Simulation summary

MoNbSe8W2 (space group P-6m2), P_Se (site 3 of 4), 1 of 24 replaced | SevenNet-0 (machine-learned potential) (remark: doubtful: it includes the strain energy of another functional's geometry) | ΔE_sub: 0.52 eV
MoW4 (space group R-3m), substitutional vanadium impurity at the Mo site, 1 of 7 replaced | r2SCAN (remark: doubtful: it includes the strain energy of another functional's geometry) | ΔE_sub: -0.50 eV
Mo2SSe2Te5W2 (space group Cm), As_Te (site 4 of 5), 1 of 10 replaced | r²SCAN+rVV10 | ΔE_sub: 0.62 eV
AlGa3N4 (space group P3m1), Mg_Al, 1 of 4 replaced | PBE (remark: doubtful: it includes the strain energy of another functional's geometry) | ΔE_sub: 2.90 eV
AlAs4In3 (space group P-43m), Cd_Al, 1 of 4 replaced | PBE (remark: doubtful) | ΔE_sub: 1.10 eV
4H-CSi, Al_Si (site 2 of 2), 1 of 16 replaced | PBEsol | ΔE_sub: 1.79 eV
Li2O5Si2 (space group P2), substitutional vanadium impurity at the Si site, 1 of 8 replaced | r2SCAN (remark: doubtful: it includes the strain energy of another functional's geometry) | ΔE_sub: 1.92 eV
AlInMgO4 (space group R3m), Si_Al, 1 of 4 replaced | PBEsol | ΔE_sub: 2.36 eV
Sb4SeTe5 (space group P2/m), P substituting for Se, 1 in 4 | MACE-MPA-0+D3(BJ) (machine-learned potential) | ΔE_sub: 1.31 eV
orthorhombic NiGe (space group Pnma), As substituting for Ge, 1 in 16 | LDA (remark: doubtful: it includes the strain energy of another functional's geometry) | ΔE_sub: 0.00 eV
CuPt-ordered AlAs2Ga, Mg_Al, 1 of 7 replaced | PBE+D3(BJ) (remark: doubtful: it includes the strain energy of another functional's geometry) | ΔE_sub: 0.80 eV
YSc4N5 (space group R-3m), O substituting for N (site 2 of 3), 1 in 15 | SevenNet-0 (machine-learned potential) | ΔE_sub: -3.14 eV
CaH3Ni (space group R-3m), Cd_Ca, 1 of 7 replaced | SevenNet-l3i5 (machine-learned potential) | ΔE_sub: 2.52 eV
CN4Ti5 (space group I4/m), Mo_Ti (next to 2 C and 4 N), 1 of 15 replaced | MACE-MPA-0 (machine-learned potential) | ΔE_sub: 2.21 eV
Cr2CuSe4 (space group I4_1/amd), Ag_Cu, 1 of 4 replaced | AM05 (remark: doubtful: it includes the strain energy of another functional's geometry) | ΔE_sub: 0.45 eV
O4SnTi (space group I-4m2), Sb_Sn, 1 of 5 replaced | PBE | ΔE_sub: 1.49 eV
WMoSeTe3 (space group P3m1), Br substituting for Te (site 3 of 3), 1 in 12 | PBE (remark: doubtful: it includes the strain energy of another functional's geometry) | ΔE_sub: 0.12 eV
TaNbC2 (space group P-6m2), Cl substituting for C (next to 3 Nb and 2 Ta), 1 in 16 | MACE-MPA-0 (machine-learned potential) | ΔE_sub: 1.79 eV
Ni3S4 (space group I41/amd), Mg substituting for Ni (4-fold site), 1 in 12 | PBEsol | ΔE_sub: -0.34 eV
SSeW (space group P-6m2), P_S (site 2 of 2), 1 of 12 replaced | r2SCAN (remark: doubtful: it includes the strain energy of another functional's geometry) | ΔE_sub: 1.82 eV
Al4Hf2C5 (space group C2/m), Ta substituting for Hf, 1 in 6 | PBE | ΔE_sub: 0.72 eV
Al4Se3S (space group P3m1), Ge substituting for Al (site 3 of 4), 1 in 16 | r²SCAN+D3(BJ) (remark: doubtful) | ΔE_sub: 2.03 eV
PdSi (space group P2_13), As_Si, 1 of 16 replaced | optB88-vdW (remark: doubtful: it includes the strain energy of another functional's geometry) | ΔE_sub: 0.29 eV
BaO6SrTi2 (space group I4mm), N_O (6-fold site), 1 of 18 replaced | SevenNet-0 (machine-learned potential) | ΔE_sub: 4.76 eV
S2Se4Zr3 (space group R3), Sb_S (site 2 of 2), 1 of 8 replaced | r²SCAN+D3(BJ)-ATM (remark: doubtful) | ΔE_sub: 3.36 eV
As3In6PSb2 (space group Cm), Sn_In (site 2 of 6), 1 of 12 replaced | PBE (remark: doubtful: it includes the strain energy of another functional's geometry) | ΔE_sub: 0.12 eV
rock-salt SSr, P_S, 1 of 27 replaced | PBEsol | ΔE_sub: 3.58 eV
CCaNa4S (space group P-6m2), Cl_S, 1 of 4 replaced | LAK (remark: doubtful: it includes the strain energy of another functional's geometry) | ΔE_sub: -0.19 eV
Mo3ReS8 (space group Pmm2), Bi_Mo (site 1 of 3), 1 of 6 replaced | r²SCAN+rVV10 | ΔE_sub: 6.04 eV
Ag3In2Sn (space group P4/mmm), Cd substituting for In, 1 in 8 | r2SCAN (remark: doubtful) | ΔE_sub: -0.13 eV
HfNbS4 (space group P-3m1), Ta substituting for Hf, 1 in 4 | PET-OMAD-S (machine-learned potential) (remark: doubtful: it includes the strain energy of another functional's geometry) | ΔE_sub: 1.44 eV
rock-salt OZn (space group Fm-3m), Mg_Zn, 1 of 16 replaced | PET-OMAD-S (machine-learned potential) | ΔE_sub: -2.88 eV